Calculated properties

Formula  Space group  Case  Functional  Remark  Result
In2ScYN4  No. 166  -  PBE  -  computed widest DOS gap near the Fermi level EF 1.752 eV; computed HOMO-LUMO energy gap ΔEHL 1.752 eV
SiGe3  P-4m2  -  GFN1-xTB (tight binding)  -  computed energy band gap 0.20 eV
NbMoSe4  P-6m2  V substituting for Mo, 1 in 4  r²SCAN+D3(BJ)  doubtful: the cells may differ in a second way, such as a distortion that only some of them made, so their differences needn't come from the stated change  energy of substitution 0.06 eV
Cd2SeTe  No. 156  antimony replacing tellurium, 1 of 9 replaced  MACE-MPA-0 (machine-learned potential)  -  energy of substitution 1.22 eV